In2ZnSc [No. 123] by optB86b-vdW -> electronic DOS in a window of about ±0.2 eV centered on the Fermi energy 0.333 states/eV per atom, average band velocity magnitude at E_F 7.745 10⁵ m/s
ZrHfNi2Ge4 [P4mm] by r2SCAN+rVV10 (remark: doubtful: the cells may be in different spin or electronic states, so their differences needn't come from the stated change) -> electronic DOS in a window of about ±0.2 eV centered on the Fermi energy 0.564 states/eV per atom
Al4Fe5Si [No. 123], +3% (110) biaxial strain by DFT (PBEsol) (remark: without LO-TO splitting) -> highest-frequency Γ mode without LO–TO splitting 366 cm⁻¹
Ir3CoW2 [No. 166] by SevenNet-0 (machine-learned potential) (remark: not the ground state) -> E_form -0.07 eV/atom